DFT results

BiF3 (bismuth fluoride) (No. 63)
functional: PET-MAD-S 1.6 (machine-learned potential)
heat of formation: -2.63 eV per atom
experimental value: BiF3 (phase not stated): formation enthalpy = -900 kJ/mol (298 K)

Sr2Ag2Ga (No. 15), (100) slab, t_film = 20.0 Å
functional: r²SCAN+SOC
electron work function: 2.35 eV